HSE06 gives CsRb2MgBr5 in Immm (+1.5% biaxial (100) strain at constant perpendicular cell length) a theoretical minimum direct energy gap of 4.932 eV.
DD-r²SCANH predicts that ordered Ba0.5Ca0.5I0.25Br1.75 in Cm has a theoretical minimum direct energy gap of 6.418 eV.
HSE06 gives SrSnS2 in R-3m (in the SrPbS2 lattice) a theoretical minimum direct energy gap of 1.951 eV.
r²SCANh+SOC gives ordered InP0.5As0.25Sb0.25 in P3m1 (-1% (0001) biaxial strain) a theoretical minimum direct energy gap of 0.360 eV, a strain energy per atom of 2.333 meV per atom and an average in-plane stress (tensile positive) of -1.318 GPa.
HSE12 predicts that ordered Cs0.5K0.5Br in R-3m (pressure: 2 GPa) has a theoretical minimum direct energy gap of 6.089 eV.
r2SCAN gives HfS in I41md a theoretical minimum direct energy gap of 0.193 eV.
vdW-DF-cx gives Bi3SbSe2Te4 in R3m a theoretical minimum direct energy gap of 0.530 eV.
revPBE0 predicts that ZnGaNO in Pmc21 has a theoretical minimum direct energy gap of 3.376 eV.
M08-HX predicts that ordered K2NaAs0.5P0.5 in P-6m2 has a theoretical minimum direct energy gap of 2.449 eV.
HSE06 gives LaRhH6 in R-3m a theoretical minimum direct energy gap of 3.242 eV, a direction-averaged hole mass mh (harmonic mean) of 0.365 m_0, a polycrystalline shear modulus in the Voigt-Reuss-Hill approximation of 46.60 GPa, a VRH-averaged elastic modulus E of 114.4 GPa, an elastic tensor component C11 of 149.5 GPa and an elastic tensor component C12 of 38.55 GPa.
r²SCANh predicts that ordered Si0.5Ge0.5 in Fmmm (-0.5% (001) biaxial strain) has a theoretical minimum direct energy gap of 0.806 eV.
HSE06 predicts that ZnInAsSe in R3m has a theoretical minimum direct energy gap of 0.945 eV and a direction-averaged hole mass mh (harmonic mean) of 0.155 m_0.